TiMoSeTe3 [P3m1, No. 156]
functional: DFT-LDA
volume: 23 Å³/atom

Mn2FeIn [P4/mmm, No. 123]
functional: HSE06 hybrid DFT
remark: doubtful
volume: 17 Å³/atom